Simulation summary

GGA-PBEsol gives Rb2MnHgF6 (space group Fm-3m) a magnetic moment of 0.5 Bohr magnetons per atom.
r²SCAN predicts that Sr2CaCr2O7 (space group Cmcm, #63) has a magnetic moment of 0.0 Bohr magnetons per atom.
Measurements on CoPt (L1_0, P4/mmm) at ambient pressure find a saturation moment per atom of 0.95 μB (sample only partially ordered, neutron diffraction). revPBE predicts that CoPt (space group Pm-3m, #221) (at 6 GPa) has a magnetic moment of 1.2 Bohr magnetons per atom.
GGA-PBEsol predicts that WCoPtNi (space group Pmmm) (on the lattice of FeCoPtNi) has a magnetic moment of 0.0 Bohr magnetons per atom.
HSE gives SrPbRu2O6 (space group Pmma, #51) (Pmma site ordering, fraction of unlike pairs = 67%) a magnetic moment of 0.4 Bohr magnetons per atom.
GGA-PBEsol predicts that FeCo7 (space group P4/mmm, #123) ([100] axis strained uniaxially by -1%) has a magnetic moment of 1.7 Bohr magnetons per atom.
r²SCAN predicts that NaFe5F12 (space group Cmmm, #65) has a magnetic moment of 0.3 Bohr magnetons per atom.
GGA-PBE predicts that Co2CuAl3 (space group C2/m, #12) has a magnetic moment of 0.2 Bohr magnetons per atom.